[TASK] C on Ga's site with added H near the interface of Al2O3 on GaN(0001), 1.3 Å into the GaN from its (0001) gallium-face interface with Al2O3 (interface 1) (remark: one site in one model; shallow levels aren't counted; the passivant doesn't stay bonded at the defect; includes a wider rearrangement of the stack; its depth differs with its charge): lowest-energy charge state with the Fermi level at the GaN valence band edge = 2 e, stable charge state for the Fermi level at the GaN conduction band minimum = -2 e
[r2SCAN] C_N defect near the interface of Si3N4 with the polar faces of GaN, 1.4 Å into the GaN from its (0001) gallium-face interface with Si3N4 (interface 1) (remark: one site in one model; shallow levels aren't counted): lowest-energy charge state with the Fermi level at the GaN valence band edge = 0.00 e, stable charge state for the Fermi level at the GaN conduction band minimum = -1 e
[HSE06] interstitial H near the SiO2/GaN(1-100) interface, z = 0.1 Å into a-SiO2 (z = 0 at interface 1), nearest bonded atoms 1 O at q = +1 and 1 Si at q = -1 (remark: one site in one model; shallow levels aren't counted; its depth differs with its charge): lowest-energy charge state with the Fermi level at the GaN valence band edge = 1 e, stable charge state for the Fermi level at the GaN conduction band minimum = -1 e